Computed values

[RPBE] interstitial C at the Σ7 (321)[-111] symmetric tilt grain boundary in CsCl-type RuAl, 1.0 solute atoms/nm² (remark: not checked against measurements): ΔE_seg, most stable site, referenced to the like site in bulk RuAl (negative for binding) = -1.15 eV